DFT results

- Zn$_{2}$Ni$_{12}$CuAg (Cmmm), (001) biaxial strain, ε = -1.5%: GGA-PBEsol longest distance from Ni to its first shell of neighbours 2.602 Å, strain normal to the (001) plane 1.424 %